Simulation summary

DFT-r2SCAN predicts that Li1 O8 Pu2 Sc1 [Cmmm] has a convex hull distance ΔE_hull of 66 meV/atom, an E_coh of 5.73 eV/atom, a volumetric mass density of 7.33 g/cc and an E_form (SOC) of -2.907 eV/atom.